Q: What does HSE06 ΔSCF on r2SCAN geometries give for interstitial H complexed with Si-site B (Hᵢ–B_Si) in beta-Si₃N₄ in No. 176 (charge 0, atom: N with 3 Si at 1.75 Å, 2.0 Å from the defect) (remark: such values missed their lab check)?
A: The N 1s binding energy shift with respect to the corresponding site in the pristine bulk is 0.19 eV and the N 1s core-level shift with respect to the site-averaged pristine bulk value is -0.11 eV.

Q: What does HSE06 ΔSCF on r2SCAN+rVV10 geometries give for an N atom (in C8H18MoN2; bonded to C and Mo; accepting an H bond from O; one of 2 alike) of the adsorbed product of the step O-Mo(NtBu)2(NMe2)* + H → O-Mo(NtBu)2* + HNMe2 (earlier: Mo(NtBu)2(NMe2)2 binds at O-H and loses NMe2 as HNMe2) on (101) surface of α-cristobalite SiO₂ with a single-silanol density of 4.9 nm⁻² (coverage 0.61 per nm²) (remark: not checked against measurements; the product may have lower forms)?
A: The core-level N 1s binding-energy shift (relative to N bonded to C and Mo in gaseous Mo(NtBu)2(NMe2)2) is 0.74 eV.

Q: What does RPBE ΔSCF on r2SCAN+rVV10 geometries give for an N atom (in C10H31N5Ta, which has no bond to the surface; bonded to H, 2 C and Ta) of reacted Ta(NMe2)5 (turned into C10H31N5Ta (with H from the slab, with no bond to the surface)) on Ru(0001) fully covered with fcc-site H (coverage 0.99 per nm²) (remark: not checked against measurements; other products may be lower; the hole is probably overscreened in this small cell; a charge-transfer final state, so the main line may lie higher)?
A: The N 1s binding energy shift relative to the average over inequivalent N atoms bonded to 2 C and Ta in gas-phase Ta(NMe2)5, with the work function of the adsorbate-free surface added is 2.81 eV.

Q: What does HSE06 ΔSCF on r2SCAN+rVV10 geometries give for an N atom (in C4H10N; bonded to H and C, and to Hf of the surface) of reacted SiH2(NHtBu)2 (split into C4H12NSi (on Hf and O) and C4H10N (on Hf)) on bare monoclinic-phase HfO₂ (1̄11) substrate (coverage 0.76 per nm²) (remark: not checked against measurements; other products may be lower)?
A: The core-level N 1s binding-energy shift (relative to N bonded to H, C and Si in gaseous SiH2(NHtBu)2) is -1.40 eV.

Task: estimate the HSE06 ΔSCF on r2SCAN+rVV10 geometries result for an N atom (bonded to H and 2 C, and to Si of the surface) of intact adsorbed HNEtMe on p(2×2) asymmetric-dimer reconstruction of clean Si(100) (coverage 0.85 per nm²) (remark: not checked against measurements).
Answer: core-level N 1s binding-energy shift (relative to N bonded to H and 2 C in gaseous HNEtMe) 1.57 eV